Simulation summary

When ordered In$_{0.5}$Ga$_{0.5}$Sb (Pmc2$_1$, orthorhombic) is calculated with PET-MAD-S 1.6 (machine-learned potential), the elastic Debye temperature θ$_D$ is 217.4 K.